When wurtzite-structure GaN with 16.7% of its cation sites occupied by Y (single-domain, fully relaxed Ga₄₀Y₈N₄₈ supercell, one special quasi-random structure) is calculated with r²SCAN (remark: not checked against measurements), the piezoelectric coefficient e33 is 1.29 C/m2, the piezoelectric coefficient e31 is -0.55 C/m2, the piezoelectric coefficient e15 is -0.33 C/m2 and the effective e31 of a clamped film is -1.06 C/m2. When wurtzite Al0.75Sc0.25N with Zr on 6.25% of the cation sites and compensating vacancies on 2.08% of the cation sites ((0001) film at +3% biaxial strain, one quasi-random Al32Sc12Zr3N48 cell, single domain) is calculated with LDA (remark: not checked against measurements; functionals disagree widely), the piezoelectric coefficient e33 is 3.91 C/m2. When polar orthorhombic HfO₂ (space group 29) with cation-site Pb at 6.25% and compensating O vacancies on 3.12% of the O sublattice (mechanically free, single Hf₃₀Pb₂O₆₂ SQS, monodomain, long axis as 1, polarization as 3, sign of P taken from the fluorite reference) is calculated with GGA-PBEsol (remark: not checked against measurements), the piezoelectric coefficient e33 is -1.24 C/m2, the piezoelectric coefficient e31 is -1.59 C/m2, the piezoelectric coefficient e32 is -1.57 C/m2, the piezoelectric coefficient e15 is -0.23 C/m2 and the piezoelectric coefficient e24 is 0.58 C/m2. We ran r²SCAN on wurtzite ZnO:Si with 4.17% cation-site substitution and 4.17% of cation sites vacant for charge compensation (single-domain, fully relaxed Zn₄₄Si₂O₄₈ supercell, one special quasi-random structure) (remark: not checked against measurements) and found that its piezoelectric coefficient e33 is 1.18 C/m2, its piezoelectric coefficient e31 is -0.61 C/m2, its piezoelectric coefficient e15 is -0.47 C/m2 and its effective e31 of a clamped film is -1.18 C/m2. When polar Pca2₁ ZrO₂ with cation-site fractions of 3.12% Sc and 3.12% V (mechanically free, single Zr₃₀ScVO₆₄ SQS, monodomain, long axis as 1, polarization as 3, sign of P taken from the fluorite reference) is calculated with r²SCAN (remark: not checked against measurements), the piezoelectric coefficient e33 is -1.59 C/m2, the piezoelectric coefficient e31 is -2.40 C/m2, the piezoelectric coefficient e32 is -2.02 C/m2, the piezoelectric coefficient e15 is -0.46 C/m2 and the piezoelectric coefficient e24 is 0.72 C/m2. We ran HSE on polar Pca2₁ ZrO₂ with cation-site fractions of 9.38% Sc and 9.38% V (mechanically free, single Zr₂₆Sc₃V₃O₆₄ SQS, monodomain, long axis as 1, polarization as 3, sign of P taken from the fluorite reference) (remark: not checked against measurements; functionals disagree widely) and found that its piezoelectric coefficient e33 is -0.57 C/m2. When wurtzite GaN alloyed with Ca and Ti at 4.17% and 4.17% of the cation sites, respectively (single-domain, fully relaxed Ga₄₄Ca₂Ti₂N₄₈ supercell, one special quasi-random structure) is calculated with r²SCAN (remark: not checked against measurements), the piezoelectric coefficient e33 is 0.82 C/m2, the piezoelectric coefficient e31 is -0.39 C/m2, the piezoelectric coefficient e15 is -0.27 C/m2 and the effective e31 of a clamped film is -0.63 C/m2. We ran r2SCAN+rVV10 on wurtzite-structure AlN with 25% of its cation sites occupied by Yb (single-domain, fully relaxed Al₃₆Yb₁₂N₄₈ supercell, one special quasi-random structure) (remark: not checked against measurements) and found that its piezoelectric coefficient e33 is 2.02 C/m2, its piezoelectric coefficient e31 is -0.74 C/m2, its piezoelectric coefficient e15 is -0.34 C/m2 and its effective e31 of a clamped film is -1.70 C/m2. When wurtzite-structure GaN with 16.7% of its cation sites occupied by Gd (single-domain, fully relaxed Ga₄₀Gd₈N₄₈ supercell, one special quasi-random structure) is calculated with LDA (remark: not checked against measurements), the piezoelectric coefficient e33 is 1.27 C/m2, the piezoelectric coefficient e31 is -0.59 C/m2, the piezoelectric coefficient e15 is -0.36 C/m2 and the effective e31 of a clamped film is -1.10 C/m2. We ran LDA on wurtzite-structure ZnO with 8.33% of its cation sites occupied by Ca ((0001)-oriented film at 0% biaxial strain, single Zn₄₄Ca₄O₄₈ special quasirandom structure, monodomain) (remark: not checked against measurements) and found that its piezoelectric coefficient e33 is 1.47 C/m2, its piezoelectric coefficient e31 is -0.67 C/m2, its piezoelectric coefficient e15 is -0.50 C/m2 and its effective e31 of a clamped film is -1.56 C/m2. When wurtzite AlN alloyed with Ca and Ti at 16.7% and 16.7% of the cation sites, respectively ((0001)-oriented film at 0% biaxial strain, single Al₃₂Ca₈Ti₈N₄₈ special quasirandom structure, monodomain) is calculated with r²SCAN (remark: not checked against measurements), the piezoelectric coefficient e33 is 1.37 C/m2, the piezoelectric coefficient e31 is -0.59 C/m2, the piezoelectric coefficient e15 is -0.27 C/m2 and the effective e31 of a clamped film is -1.22 C/m2. We ran r²SCAN on polar orthorhombic (Pca21) Hf0.5Zr0.5O2 with Ga on 6.25% of the cation sites and compensating vacancies on 1.56% of the O sites ((111) film at -1% biaxial strain, one quasi-random Hf15Zr15Ga2O63 cell, single domain, axis 1 the long one and 3 along the polarization as counted from fluorite) (remark: not checked against measurements) and found that its piezoelectric coefficient e33 is -1.56 C/m2, its piezoelectric coefficient e31 is -1.64 C/m2, its piezoelectric coefficient e32 is -1.96 C/m2, its piezoelectric coefficient e15 is -0.27 C/m2 and its piezoelectric coefficient e24 is 0.92 C/m2. When wurtzite-structure Al₀.₆₇Sc₀.₃₃N with 16.7% of its cation sites occupied by Ga ((0001)-oriented film at -1% biaxial strain, single Al₂₄Sc₁₆Ga₈N₄₈ special quasirandom structure, monodomain) is calculated with LDA (remark: not checked against measurements), the piezoelectric coefficient e33 is 2.18 C/m2, the piezoelectric coefficient e31 is -0.77 C/m2, the piezoelectric coefficient e15 is -0.34 C/m2 and the effective e31 of a clamped film is -2.12 C/m2. We ran r2SCAN+rVV10 on wurtzite-structure AlN with 8.33% of its cation sites occupied by Y ((0001)-oriented film at -2% biaxial strain, single Al₄₄Y₄N₄₈ special quasirandom structure, monodomain) (remark: not checked against measurements) and found that its piezoelectric coefficient e33 is 1.33 C/m2, its piezoelectric coefficient e31 is -0.76 C/m2, its piezoelectric coefficient e15 is -0.51 C/m2 and its effective e31 of a clamped film is -1.20 C/m2. When wurtzite AlN alloyed with Sr and Ti at 12.5% and 12.5% of the cation sites, respectively (single-domain, fully relaxed Al₃₆Sr₆Ti₆N₄₈ supercell, one special quasi-random structure) is calculated with r²SCAN (remark: not checked against measurements), the piezoelectric coefficient e33 is 1.21 C/m2, the piezoelectric coefficient e31 is -0.41 C/m2, the piezoelectric coefficient e15 is -0.31 C/m2 and the effective e31 of a clamped film is -0.87 C/m2. When polar orthorhombic (Pca21) ZrO2 with Si on 6.25% of the cation sites ((001) film at -3% biaxial strain, one quasi-random Zr30Si2O64 cell, single domain, axis 1 the long one and 3 along the polarization as counted from fluorite) is calculated with LDA (remark: not checked against measurements; functionals disagree widely), the piezoelectric coefficient e33 is -0.40 C/m2.